Task: estimate the rev-vdW-DF2 result for CH3CH(CH3)N adsorbed on Al/Cu-terminated η2-CuAl (001) (b < c < a axis convention).
Answer: shortest interfacial N–Al bond, adsorbate N to surface Al 1.89 Å, shortest interfacial N–Cu bond, adsorbate N to surface Cu 2.22 Å, adsorbate C–C bond length 1.53 Å and carbon–nitrogen bond length in the adsorbate 1.49 Å